r2SCAN predicts that a Mg atom occupying a Ga lattice site in β-gallium oxide (on the Ga site with 6 O neighbours at a mean 2.00 Å, net spin 1 μB at charge 0 and 0 μB at charge -1) (remark: this level is far from its measurements; such values missed their lab check) has a ħΩ (charge 0, 0/-1 configuration coordinate) of 30 meV, a relaxation energy in charge state -1, from the equilibrium geometry of charge state 0 of 0.45 eV, a Huang–Rhys factor in charge state -1, starting from the geometry of charge state 0 of 7.5, a ħΩ (charge -1, 0/-1 configuration coordinate) of 40 meV and an emission linewidth at 0 K for electron capture by the 0 charge state of 0.42 eV.
DD-PBE0 on r2SCAN+rVV10 geometries gives rutile-type TiO2 ((110) film strained 50% of the way to the lattice of RhO2, space group Ima2) (remark: not checked against measurements) a calculated bandgap energy of 2.96 eV.
r2SCAN+rVV10 predicts that Zr(NMe2)4 adsorbed on Si(100)-(2×1), with one Cl on each dimer atom (coverage 0.85 per nm², intact) (remark: the gap nearly closes, so it's sensitive to the cell and method; at best metastable, as a reacted form is lower in r2SCAN+rVV10) has an adsorption-induced deformation energy of the surface of 0.00 eV, an adsorbate distortion energy of 0.01 eV, an interaction energy between the deformed adsorbate and the deformed surface of -0.61 eV and an Ec^nl contribution to E_ads of -0.47 eV.
B2GP-PLYP-D3(BJ)//ωB97X-D3(BJ) gives the gas-phase ion-pair formation e⁻ + IrBr2 → IrBr⁺ + Br⁻ + e⁻ (remark: not checked against measurements) a thermodynamic threshold (T = 0 K) of 9.00 eV.
transition-state theory on optB88-vdW//r2SCAN+rVV10 predicts that the reaction [C4H6O]H* + RuO4 → [C4H6O]ORuO2(OH)* at a full inhibitor layer of butanal (bound by butanal → C4H7O* + ½ H2; 3.8 per nm²) on bare Ru(0001) (1.57 nm² cell, gas at 10 Pa) (remark: not checked against measurements; its electronic state is in doubt; the adsorbed precursor is ionized, so this holds only at about one per cell; with estimated vibrations) has an activation energy for reaction out of the adsorbed state from the Arrhenius equation at 250 °C of 0.53 eV and a lg(k/s⁻¹) for the reaction starting from the adsorbed state, 250 °C of 6.3.
transition-state theory on HSE06-D3(BJ)//r2SCAN+rVV10 predicts that the reaction O-[C4H12NSi]* + HfI4 → O-HfI3* + [C4H12NSi]I at a full inhibitor layer of bis(dimethylamino)dimethylsilane (bound by SiMe2(NMe2)2 + H* → SiC4H12N* + C2H7N; 2.1 per nm²), less one molecule per cell, on amorphous SiO2 with 4.1 OH per nm² (1.45 nm² cell, gas at 10 Pa) (remark: not checked against measurements; one patch of a glass that a learned potential made; the reference layer relaxed to a lower form; the slab has a lower form; with estimated vibrations) has a log10 of the net turnover frequency in s⁻¹ at 150 °C, neglecting competing reactions of -8.9, a log10 of the net turnover frequency in s⁻¹ at 250 °C, neglecting competing reactions of -7.4 and a log10 of the net turnover frequency in s⁻¹ at 350 °C, neglecting competing reactions of -6.5.
r2SCAN predicts that the complex formed by a F atom occupying an O lattice site and a Mg atom occupying an Al lattice site in α-alumina (R-3c, no. 167) (charge 0) has an average Bader charge of 2 O atoms 2.2 Å from the defect center of -1.66 e, a QTAIM charge of a single O atom 2.3 Å away from the defect centre of -1.65 e, a QTAIM charge of a single O atom 2.4 Å away from the defect centre of -1.65 e, a QTAIM charge of a single Al atom 2.4 Å away from the defect centre of 2.50 e, a QTAIM charge of a single Al atom 2.6 Å away from the defect centre of 2.51 e and a QTAIM charge of a single O atom 2.7 Å away from the defect centre of -1.67 e.
r2SCAN + T-matrix and Boltzmann transport predicts that interstitial F in 4H-silicon carbide (4H polytype, charge -1, no free-carrier scattering, 1e20 defects/cm³, averaged over directions) (remark: this method missed its lab check on dopants that give free carriers; the defect's scattering is probably a little low) has a κL at 200 K of 548 W/(m·K), a κL at 400 K of 203 W/(m·K) and a κL at 600 K of 128 W/(m·K).
LAK on r2SCAN geometries gives an O atom (bonded to 1 Ga and 2 Zn; to 1 In, 1 Ga and 2 Zn without the defect; 3.35 Å from the defect) at interstitial H (charge -1; as a hydroxyl; nearest metals Zn at 2.4 Å, In at 2.7 Å, In at 2.8 Å, Zn at 2.9 Å and In at 2.9 Å) in amorphous InGaZnO4 with a low mass density of 4.75 g cm⁻³ (remark: such values missed their lab check; a learned potential made the glass; metals trap two of the electrons, and in HSE06 such forms are almost never as stable as charge +1; includes a lasting rearrangement of the glass; the sign means little, as η is near 1) a ¹⁷O quadrupole coupling constant (C_Q) of -3.88 MHz.
r2SCAN+rVV10 gives one Cu atom on free-standing monolayer h-BN with a 21.8° tilt boundary of pentagons and heptagons, with B-B bonds (where it lands from above, in a periodic sheet of 96 atoms) (remark: the cell has a second, opposite boundary) an E_HOMO vs. vacuum level on the side with the atom of -4.41 eV and an absolute LUMO level on the vacuum scale, atom side of -3.28 eV.
r2SCAN+rVV10 gives Ca on In's site in zinc-blende InAs (F-43m) a shortest Ca–As bond length, q = 0 of 2.78 angstrom, a displacement of Ca from the lattice site in charge state 0 of 0.65 angstrom, a shortest Ca–As bond length, q = -1 of 2.74 angstrom and a displacement of Ca from the lattice site in charge state -1 of 0.24 angstrom.
B2GP-PLYP-D3(BJ)//ωB97X-D3(BJ) gives gaseous WO2 (name: tungsten dioxide) (remark: not checked against measurements) a vertical ionisation energy (VIE) of 8.66 eV, an adiabatic IE of 8.59 eV and a vertical electron affinity (VEA) of 1.84 eV.
r2SCAN ΔSCF on r2SCAN+rVV10 geometries gives a C atom (in C5H2F5O2; bonded to 2 F and C) of reacted hexafluoroacetylacetone (enol) (split into C5H2F5O2 (on Ti) and F (on Ti)) on clean TiN(100) slab (coverage 0.86 per nm²) (remark: its lab check passed, but had no case like this; other products may be lower) a C 1s binding energy (referenced to the Fermi level, calibrated to one measured line) of 288.75 eV.
r2SCAN ΔSCF on r2SCAN+rVV10 geometries predicts that an O atom (in Cl2HMoO2; bonded to Mo; accepting an H bond from O) of reacted MoO2Cl2 (split into Cl2MoO (on Ge and H) and O (on Ge and Si)) on Si0.5Ge0.5(100) with Si–OH and Ge–H on every dimer, alternating sides along the dimer row (coverage 0.82 per nm²) (remark: not checked against measurements; one random arrangement of the alloy; other products may be lower; less sure, as electrons probably drifted into a level that the hole pulls down) has an O 1s core-level shift with respect to Mo-bound O in gaseous MoO2Cl2 of -2.78 eV and a final-state component ΔE_final of the O 1s shift from O bonded to Mo in MoO2Cl2 gas of -2.15 eV.
r2SCAN+rVV10 predicts that TiO2 (anatase, 8 f.u. cell, 2 Hf in place of Ti) (one quasi-random cell, stress-free, space group C2/m) (remark: not checked against measurements) has an average length of the bonds to titanium of 1.952 angstrom, an effective number of neighbours coordinating titanium of 5.9, an average length of the bonds to hafnium of 2.053 angstrom and an effective number of neighbours coordinating hafnium of 6.
binary-encounter-Bethe (BEB) theory on Hartree-Fock orbitals with an ωB97M-V threshold gives gaseous SiCl2(OH) (name: dichloro(hydroxo)silicon) (remark: not checked against measurements) a total ionization cross section at an incident electron energy of 70 eV of 10.3 Å², a total ionization cross section at an incident electron energy of 100 eV of 10.0 Å², a total ionization cross section at an incident electron energy of 200 eV of 7.94 Å², a total ionization cross section at an incident electron energy of 500 eV of 4.63 Å² and a total ionization cross section at an incident electron energy of 1000 eV of 2.80 Å².
transition-state theory on r2SCAN+rVV10 gives the reaction Ru(tmm)(CO)3 → Ru(tmm)(CO)2* + CO (Ru(tmm)(CO)3 = tricarbonyl(trimethylenemethane)ruthenium) at a full inhibitor layer of ethanol (bound by EtOH + OH* → C2H5O* + H2O; 5.6 per nm²), less one molecule per cell, on Cu2O(100) slab with 5.6 bridge-bonded OH per nm² (native Cu oxide model) (1.43 nm² cell, gas at 10 Pa) (remark: not checked against measurements; with estimated vibrations) a log10 of the desorption rate constant of the gaseous product in s⁻¹ at 250 °C of 2.9 and a log10 of the reactive uptake coefficient at 250 °C of -21.9.
transition-state theory on ωB97M-V//PBE0-D3(BJ) gives the gas-phase reaction Pb(NEtMe)2 → PbH(NEtMe) + MeN=CHMe (remark: not checked against measurements) a log10 of the high-pressure-limit rate constant in s⁻¹ at 200 °C of 0.8, a log10 of the high-pressure-limit rate constant in s⁻¹ at 300 °C of 3.1 and a log10 of the high-pressure-limit rate constant in s⁻¹ at 400 °C of 4.7.
r2SCAN predicts that an H atom (neighbours In at 2.40 Å (which has 5 O); nearest O at 2.40 and 2.58 Å) with the most spin in its sphere at interstitial H (charge 0; as H on metal; nearest metals In at 2.4 Å, Zn at 2.7 Å, Zn at 2.8 Å, Zn at 3.0 Å and In at 3.1 Å) in amorphous phase of In-Ga-Zn-O with 3:1:2 cation stoichiometry (remark: a learned potential made the glass; the structure isn't a minimum in HSE06; this form is never the stable one in HSE06) has a s-projected atomic spin population (PAW sphere) of 0.339 electrons.
r2SCAN with a full core hole predicts that an O atom (neighbours Ga at 1.81 Å (which has 4 O), Ga at 1.85 Å (4 O), Zn at 1.95 Å (4 O)) in amorphous phase of In-Ga-Zn-O with 2:1:2 cation stoichiometry (defect-free, quenched sample 1, 1 eV broadening, energy scale calibrated to ZnO's measured peak) (remark: not checked against measurements; a learned potential made the glass) has an O K-edge σ_abs at peak 1 of 3 of 1.04 Mb, an O K-edge absorption cross section at the 2nd of 3 peaks of 1.00 Mb and an O K-edge absorption cross section at the 3rd of 3 peaks of 0.48 Mb.
ωB97M-V/SMD//B3LYP-D4 with no outer waters gives [Si(C6H5O2)2(OH)2] dissolved in water (tetrahedral, singlet, ligand bound by 2 phenolic O, protonated at phenolic O ×2; ligand, in any protonation state: catecholate) a lowest Wiberg bond order from Si to the ligand's phenolic O of 0.68, a highest Wiberg bond order from Si to the ligand's phenolic O of 0.70 and a Wiberg bond index (WBI) between Si and the hydroxo ligand of 0.78.
r2SCAN+rVV10 on rev-vdW-DF2 geometries predicts that an ordered monolayer of the sulfonic acid C18H38O3S (R-SO3H → RSO3* + ½ H2, R = octadecyl) on clean copper (100) surface (3.94 molecules per nm², 1 per cell) (remark: this kind of calculation missed its lab check; such changes were mostly too negative) has a work-function modification Δϕ due to the coating of 0.20 eV.
PBEsol (partly with r2SCAN force constants) + T-matrix and Boltzmann transport predicts that Sr on Al's site in wurtzite AlN (P63mc) (charge -1, no free-carrier scattering, 1e20 defects/cm³, averaged over directions) (remark: the same calculation in r2SCAN missed its lab check on dopants that give free carriers; the defect's scattering is probably a little low) has a lattice thermal conductivity at 300 K with a boundary scattering length of 20 nm of 26.5 W/(m·K), a lattice thermal conductivity at 300 K with a boundary scattering length of 100 nm of 51.5 W/(m·K) and a lattice thermal conductivity at 300 K with a boundary scattering length of 1000 nm of 74.6 W/(m·K).
r2SCAN+rVV10//rev-vdW-DF2 gives N2 on Rh(111) with 7.0 preadsorbed Cl atoms per nm² (1.01 nm² cell) (remark: the same calculation in rev-vdW-DF2 missed its lab check on clean surfaces; the slab's lower magnetic state isn't used; it binds differently on the clean surface) a weakening of adsorption relative to the clean surface (positive if weaker) of 0.64 eV.